Calculated properties

[PET-OMat-S (machine-learned potential)] MnCoNi14 (Amm2, orthorhombic), uniaxial [010] strain of -2.4%: strain energy = 5.505 meV atom⁻¹, uniaxial normal stress (compression negative) = -7.002 GPa
[CHGNet 0.3.0 (machine-learned potential)] HfTaTi2O8 (C2/m, monoclinic), (001) in-plane biaxial strain of +4.5%: strain energy = 30.21 meV atom⁻¹, mean in-plane normal stress in the tension-positive convention = 9.812 GPa
[DFT-PBEsol] Mg2Hf2Pt4SbAs3 (C2), -2.4% biaxial strain in the (001) plane, other dimensions held: strain energy = 21.64 meV atom⁻¹, mean in-plane normal stress in the tension-positive convention = -7.766 GPa
[MACE-MPA-0 (machine-learned potential)] Fe2CoCuB4 (Imm2, orthorhombic), uniaxial [100] strain of -2.4%: strain energy = 3.037 meV atom⁻¹, uniaxial normal stress (compression negative) = -5.182 GPa
[DFT-PBEsol] Y6CoBiSb (P-6, hexagonal), (10-10) in-plane biaxial strain of +1%: strain energy = 1.635 meV atom⁻¹, mean in-plane normal stress in the tension-positive convention = 0.967 GPa
[PET-OMat-S+D3(BJ) (machine-learned potential)] SnBiSe3 (R-3), -1.6% biaxial strain in the (0001) plane: strain energy = 3.573 meV atom⁻¹, mean in-plane normal stress in the tension-positive convention = -1.261 GPa
[PET-OMat-S (machine-learned potential)] tetragonal TlInTe2 (I4/mcm), -1% biaxial strain in the (100) plane: strain energy = 0.692 meV atom⁻¹, mean in-plane normal stress in the tension-positive convention = -0.344 GPa
[PET-OMat-S (machine-learned potential)] Ti4N3SO (Cm, monoclinic), (001) biaxial strain, ε_∥ = +1.6%, ε_⊥ = 0: strain energy = 6.948 meV atom⁻¹, mean in-plane normal stress in the tension-positive convention = 5.508 GPa
[MACE-MPA-0 (machine-learned potential)] VNi (P4/mmm, tetragonal), +1% [001] uniaxial strain, lateral dimensions fixed: strain energy = 1.200 meV atom⁻¹, uniaxial normal stress (compression negative) = 3.162 GPa
[MACE-MPA-0 (machine-learned potential)] Fe6PtPdNi2 (P4mm), -3% biaxial strain in the (001) plane: strain energy = 6.090 meV atom⁻¹, mean in-plane normal stress in the tension-positive convention = -3.106 GPa
[PET-MAD-S 1.6+D3(BJ) (machine-learned potential)] ZnGaF5 (Immm), -3% uniaxial strain along [100]: strain energy = 8.452 meV atom⁻¹, uniaxial normal stress (compression negative) = -7.606 GPa
[SevenNet-l3i5+D3(BJ) (machine-learned potential)] AlGaTe2 (Cm, monoclinic), (001) in-plane biaxial strain of +3%: strain energy = 13.55 meV atom⁻¹, mean in-plane normal stress in the tension-positive convention = 2.314 GPa
[DFT-r2SCAN] Cd4S2SeTe (P3m1, trigonal), uniaxial [0001] strain of -1%: strain energy = 0.606 meV atom⁻¹, uniaxial normal stress (compression negative) = -0.575 GPa
[MACE-MPA-0 (machine-learned potential)] TaMoCo4Al2 (P4/mmm), -1.5% biaxial strain in the (001) plane: strain energy = 0.688 meV atom⁻¹, mean in-plane normal stress in the tension-positive convention = -0.579 GPa
[PET-OMat-S (machine-learned potential)] Ni2AgCu5 (C2/m, monoclinic), +3% [001] uniaxial strain, lateral dimensions fixed: strain energy = 7.529 meV atom⁻¹, uniaxial normal stress (compression negative) = 6.295 GPa
[LC-ωPBE] Si-III, +3% [110] uniaxial strain, lateral dimensions fixed: strain energy = 11.36 meV atom⁻¹, uniaxial normal stress (compression negative) = 6.652 GPa
[SevenNet-l3i5+D3(BJ) (machine-learned potential)] Cd4ZnSe5 (I-4), -1.2% biaxial strain in the (001) plane: strain energy = 0.976 meV atom⁻¹, mean in-plane normal stress in the tension-positive convention = -0.480 GPa
[MACE-MPA-0 (machine-learned potential)] Si7C (Pm, monoclinic), (100) biaxial strain, ε_∥ = +3%, ε_⊥ = 0: strain energy = 16.24 meV atom⁻¹, mean in-plane normal stress in the tension-positive convention = 4.703 GPa
[DFT-PBEsol] 87R-SiC, (0001) in-plane biaxial strain of +1.6%: strain energy = 9.503 meV atom⁻¹, mean in-plane normal stress in the tension-positive convention = 8.928 GPa
[DFT-PBEsol] ZnGa3 (P4/mmm, tetragonal), +1.5% [110] uniaxial strain, lateral dimensions fixed (remark: doubtful): strain energy = 0.756 meV atom⁻¹
[r2SCAN+rVV10] C5H13N3O3 (P-1), -2% biaxial strain in the (001) plane: strain energy = 1.162 meV atom⁻¹, mean in-plane normal stress in the tension-positive convention = -1.053 GPa
[EAM (force field)] W4Mo3 (R-3m), +2.4% biaxial strain in the (0001) plane: strain energy = 28.30 meV atom⁻¹, mean in-plane normal stress in the tension-positive convention = 11.70 GPa
[DFT-PBEsol] SnGe2SiSe8 (P-4, tetragonal), (100) in-plane biaxial strain of +0.5%: strain energy = 0.166 meV atom⁻¹, mean in-plane normal stress in the tension-positive convention = 0.230 GPa
[DFT-PBEsol] zinc-blende AlAs (F-43m), -3% biaxial strain in the (001) plane: strain energy = 14.89 meV atom⁻¹, mean in-plane normal stress in the tension-positive convention = -3.555 GPa